DFT results

Calculations on WMoS3Te (space group Pm) with r2SCAN+D3(BJ) yield a hole effective mass (harmonic mean over directions) of 0.890 m₀.

With DFT (PBE), we obtain for CaSb2 (space group P21/m) a cell volume per atom of 28.8 Å^3/atom.

With rev-vdW-DF2, we obtain for a two-dimensional crystal of CaSnF2I2 (space group P4mm) (2 monolayers) (remark: doubtful) a conduction band minimum below the vacuum level of 3.85 eV.

Calculations on the (0001) surface plane of CaMg2Bi2 (space group P-3m1) (22.8-Å-thick slab) with PBE0@PBE yield a conduction band minimum below the vacuum level of 2.57 eV.

Calculations on the (100) surface plane of TiWO5 (space group Pmn2_1) (5.7-Å-thick slab) with WC yield an ionization potential (IP) of 6.98 eV.

Calculations on a substitutional Pt impurity at the Ru site in RuIr (space group R-3m) (substituted fraction x = 1/16) with r2SCAN meta-GGA yield a cell length a of 2.703 Å, a cell parameter along the c axis of 13.25 Å, a doped-site bond distance d_avg, averaged over the 12 nearest neighbours of 2.728 Å and a volume change per atom of 0.358 %.

With HSE06 hybrid DFT, we obtain for neutral W on the Mo site (site 3 of 3) in Mo3WS5Se3 (space group P3m1) (calculated in a cell of 36 atoms) a theoretical largest energy gap near the Fermi level of 1.172 eV and a theoretical energy gap between occupied and unoccupied states of 1.172 eV.

Calculations on a two-dimensional crystal of ordered In0.375Ga0.625Se (space group Cm) (thickness 1 layer) with PBE+D3(BJ) yield a formation energy of -0.46 eV atom⁻¹.

With HSE06@PBE, we obtain for AlBN2 (space group P3m1) a theoretical energy band gap of 5.56 eV.

Calculations on a sheet of BiSb3Se3Te3 (space group Pm) (1 layer) with HSE06@PBE yield a theoretical min. direct gap of 1.313 eV.

Calculations on a neutral vacancy on the O sublattice in B4 MgO (supercell size: 36 atoms, chemical potential limit: Mg-rich) with r2SCAN meta-GGA (remark: doubtful: it includes the strain energy of another functional's geometry) yield an E_form of 0.96 eV.

With r2SCAN meta-GGA, we obtain for the (11-20) surface plane of Cd3S2Te (space group P-3m1) (4.0-Å-thick slab) a theoretical energy band gap of 2.30 eV.